Relaxed structures from a DFT study of Y on Rh's site at the 1/2⟨110⟩ edge dislocation in Rh (Fm-3m)

They can include metastable forms and reference structures, such as a clean host or a free molecule. Learned potentials proposed many of the starting structures, and made any amorphous part.

The defect in the perfect supercell (Rh287Y), relaxed in PBEsol with the first 48 atoms held:
288
Lattice="21.3903 0 0 10.6951 19.6482 0 0 0 9.2623" pbc="T T T"
Rh 5.348 6.549 0
Rh 8.021 6.549 0
Rh 10.695 6.549 0
Rh 13.369 6.549 0
Rh 9.358 2.183 0.772
Rh 17.38 8.733 0.772
Rh 20.053 8.733 0.772
Rh 22.727 8.733 0.772
Rh 20.053 15.282 0.772
Rh 8.021 4.366 1.544
Rh 10.695 4.366 1.544
Rh 18.717 10.916 1.544
Rh 21.39 10.916 1.544
Rh 9.358 0 2.316
Rh 6.685 6.549 2.316
Rh 9.358 6.549 2.316
Rh 12.032 6.549 2.316
Rh 20.053 13.099 2.316
Rh 16.043 8.733 3.087
Rh 18.717 8.733 3.087
Rh 21.39 8.733 3.087
Rh 24.064 8.733 3.087
Rh 9.358 4.366 3.859
Rh 20.053 10.916 3.859
Rh 5.348 6.549 4.631
Rh 8.021 6.549 4.631
Rh 10.695 6.549 4.631
Rh 13.369 6.549 4.631
Rh 9.358 2.183 5.403
Rh 17.38 8.733 5.403
Rh 20.053 8.733 5.403
Rh 22.727 8.733 5.403
Rh 20.053 15.282 5.403
Rh 8.021 4.366 6.175
Rh 10.695 4.366 6.175
Rh 18.717 10.916 6.175
Rh 21.39 10.916 6.175
Rh 9.358 0 6.947
Rh 6.685 6.549 6.947
Rh 9.358 6.549 6.947
Rh 12.032 6.549 6.947
Rh 20.053 13.099 6.947
Rh 16.043 8.733 7.719
Rh 18.717 8.733 7.719
Rh 21.39 8.733 7.719
Rh 24.064 8.733 7.719
Rh 9.358 4.366 8.49
Rh 20.053 10.916 8.49
Rh 2.687 0.007 0.001
Rh 5.356 0.004 0.003
Rh 8.025 0 0
Rh 10.691 0 0
Rh 13.359 0.005 0.003
Rh 16.028 0.007 0.001
Rh 0.036 0.062 0.017
Rh 18.679 0.061 0.018
Rh 16.041 6.553 0
Rh 21.391 6.554 -0.001
Rh 24.066 6.554 0
Rh 8.018 13.084 0.004
Rh 10.697 13.085 0.004
Rh 13.371 13.096 0.001
Rh 16.045 13.097 0
Rh 18.718 13.098 0
Rh 21.389 13.098 -0.001
Rh 24.061 13.097 0
Rh 26.735 13.096 0.001
Rh 1.359 2.22 0.78
Rh 4.019 2.188 0.774
Rh 6.687 2.185 0.773
Rh 12.028 2.185 0.773
Rh 14.696 2.188 0.773
Rh 17.356 2.22 0.781
Rh 20.053 2.199 0.771
Rh 6.684 8.729 0.773
Rh 9.358 8.728 0.773
Rh 12.033 8.729 0.774
Rh 14.706 8.732 0.773
Rh 25.401 8.732 0.773
Rh 9.357 15.222 0.815
Rh 12.024 15.288 0.766
Rh 14.711 15.281 0.77
Rh 17.384 15.281 0.771
Rh 22.723 15.28 0.771
Rh 25.396 15.281 0.769
Rh 28.082 15.287 0.766
Rh 2.677 4.371 1.543
Rh 5.35 4.37 1.545
Rh 13.365 4.369 1.545
Rh 16.039 4.371 1.544
Rh 18.716 4.378 1.541
Rh 21.39 4.378 1.542
Rh 8.019 10.906 1.547
Rh 10.698 10.906 1.547
Rh 13.371 10.914 1.544
Rh 16.044 10.914 1.543
Rh 24.063 10.914 1.543
Rh 26.736 10.914 1.544
Rh 13.383 17.466 1.548
Rh 16.054 17.465 1.548
Rh 18.721 17.465 1.544
Rh 21.386 17.465 1.544
Rh 24.051 17.465 1.548
Rh 26.723 17.467 1.549
Rh 10.731 17.466 1.598
Rh 29.373 17.465 1.598
Rh 1.348 0.01 2.316
Rh 4.018 0.003 2.317
Rh 6.689 0.002 2.317
Rh 12.026 0.002 2.317
Rh 14.698 0.003 2.316
Rh 17.367 0.011 2.316
Rh 14.705 6.55 2.316
Rh 4.011 6.55 2.316
Rh 17.378 6.554 2.315
Rh 20.054 6.552 2.315
Rh 22.729 6.553 2.316
Rh 9.358 13.063 2.341
Rh 12.034 13.096 2.317
Rh 14.709 13.096 2.314
Rh 17.381 13.098 2.315
Rh 22.726 13.098 2.315
Rh 25.398 13.096 2.315
Rh 28.073 13.096 2.317
Rh 30.748 19.643 2.3
Rh 2.681 2.188 3.092
Rh 5.351 2.186 3.089
Rh 8.022 2.184 3.088
Rh 10.694 2.184 3.088
Rh 13.365 2.185 3.089
Rh 16.035 2.188 3.092
Rh 18.713 2.189 3.079
Rh 21.393 2.19 3.079
Rh 5.348 8.733 3.089
Rh 8.021 8.728 3.089
Rh 10.695 8.728 3.09
Rh 13.368 8.733 3.089
Rh 10.699 15.276 3.099
Rh 13.377 15.276 3.084
Rh 16.048 15.28 3.086
Rh 18.718 15.281 3.087
Rh 21.389 15.281 3.087
Rh 24.058 15.279 3.086
Rh 26.73 15.278 3.084
Rh 29.408 15.275 3.099
Rh 4.013 4.37 3.86
Rh 6.686 4.367 3.86
Rh 12.03 4.367 3.86
Rh 14.702 4.369 3.86
Rh 17.377 4.37 3.858
Rh 20.054 4.371 3.856
Rh 22.729 4.37 3.858
Rh 6.682 10.912 3.86
Rh 9.358 10.911 3.863
Rh 12.034 10.912 3.86
Rh 14.709 10.913 3.858
Rh 17.381 10.915 3.859
Rh 22.725 10.915 3.859
Rh 25.398 10.912 3.859
Rh 12.078 17.464 3.86
Rh 14.725 17.465 3.86
Rh 17.386 17.465 3.859
Rh 20.053 17.465 3.859
Rh 22.721 17.465 3.86
Rh 25.382 17.465 3.859
Rh 28.028 17.466 3.859
Rh 30.748 17.465 3.86
Rh 0.003 0.007 4.62
Rh 2.681 0.004 4.635
Rh 5.353 0.003 4.633
Rh 8.023 0.001 4.632
Rh 10.693 0.001 4.632
Rh 13.363 0.002 4.633
Rh 16.034 0.006 4.635
Rh 18.712 0.006 4.62
Rh 16.043 6.549 4.63
Rh 24.063 6.549 4.63
Rh 18.716 6.554 4.629
Rh 21.391 6.554 4.629
Rh 8.018 13.092 4.64
Rh 10.698 13.093 4.64
Rh 13.377 13.094 4.627
Rh 16.047 13.097 4.63
Rh 18.718 13.098 4.631
Rh 21.389 13.098 4.631
Rh 24.06 13.097 4.63
Rh 26.73 13.094 4.627
Rh 1.338 2.186 5.401
Rh 4.013 2.186 5.404
Rh 6.686 2.184 5.404
Rh 12.03 2.184 5.404
Rh 14.702 2.186 5.405
Rh 17.378 2.186 5.402
Rh 20.053 2.219 5.378
Rh 6.682 8.729 5.403
Rh 9.358 8.729 5.404
Rh 12.033 8.728 5.404
Rh 14.706 8.732 5.403
Rh 25.4 8.732 5.403
Rh 9.359 15.288 5.419
Rh 12.044 15.271 5.403
Rh 14.713 15.279 5.403
Rh 17.385 15.28 5.402
Rh 22.722 15.28 5.402
Rh 25.393 15.279 5.402
Rh 28.063 15.272 5.403
Rh 10.733 17.465 6.12
Rh 29.375 17.465 6.121
Rh 2.675 4.368 6.174
Rh 5.349 4.368 6.175
Rh 13.367 4.368 6.176
Rh 16.041 4.368 6.175
Rh 18.714 4.376 6.172
Rh 21.392 4.376 6.172
Rh 8.021 10.904 6.177
Rh 10.695 10.904 6.177
Rh 13.372 10.911 6.175
Rh 16.046 10.913 6.174
Rh 24.061 10.912 6.174
Rh 26.735 10.911 6.175
Rh 13.384 17.463 6.17
Rh 16.055 17.465 6.171
Rh 18.721 17.465 6.175
Rh 21.386 17.465 6.175
Rh 24.052 17.465 6.171
Rh 26.723 17.464 6.171
Rh 4.016 0.001 6.95
Rh 6.688 0.002 6.947
Rh 12.028 0.001 6.948
Rh 14.7 0.001 6.949
Rh 20.054 0.06 6.904
Rh 4.011 6.55 6.946
Rh 14.706 6.551 6.946
Rh 17.378 6.553 6.944
Rh 20.053 6.554 6.946
Rh 22.728 6.553 6.945
Rh 9.358 13.083 6.948
Rh 12.055 13.062 6.938
Rh 14.715 13.094 6.945
Rh 17.383 13.097 6.946
Rh 22.724 13.097 6.946
Rh 25.392 13.094 6.945
Rh 28.053 13.062 6.938
Rh 12.024 19.644 6.952
Rh 28.082 19.643 6.953
Rh 2.676 2.186 7.718
Rh 5.35 2.185 7.719
Rh 8.023 2.184 7.72
Rh 10.693 2.184 7.719
Rh 13.366 2.185 7.719
Rh 16.04 2.186 7.718
Rh 18.714 2.197 7.715
Rh 21.393 2.198 7.715
Rh 5.346 8.728 7.718
Rh 8.021 8.728 7.719
Rh 10.695 8.728 7.72
Rh 13.37 8.729 7.719
Rh 10.733 15.22 7.701
Rh 29.375 15.22 7.702
Rh 13.384 15.275 7.718
Rh 16.052 15.277 7.716
Rh 18.72 15.282 7.719
Rh 21.387 15.282 7.718
Rh 24.056 15.277 7.716
Rh 26.725 15.275 7.718
Rh 4.013 4.368 8.49
Rh 6.686 4.366 8.491
Rh 12.031 4.367 8.491
Rh 14.703 4.369 8.49
Rh 17.377 4.377 8.486
Rh 20.054 4.373 8.487
Rh 22.73 4.377 8.487
Rh 6.682 10.905 8.494
Rh 9.358 10.909 8.494
Rh 12.034 10.905 8.495
Rh 14.708 10.914 8.491
Rh 17.381 10.915 8.49
Rh 22.726 10.916 8.491
Rh 25.398 10.914 8.491
Rh 12.108 17.464 8.489
Rh 14.749 17.465 8.489
Rh 17.381 17.465 8.49
Rh 20.053 17.465 8.491
Rh 22.725 17.465 8.491
Rh 25.358 17.465 8.492
Rh 27.999 17.466 8.492
Y 30.748 17.465 8.49
Rh 18.716 6.554 9.261
